Computed values

| compound | space group | theory | cell volume per atom [Å^3/atom] |
|---|---|---|---|
| LiBa4Ge2ON5 | P-1 | r²SCAN | 18.3 |